Simulation summary

rVV10 predicts that an I substitutional on Te (site 3 of 4) in TaMo3S4Te4 in Pm, No. 6 (1 in 8) has a substitution energy of -0.5 eV.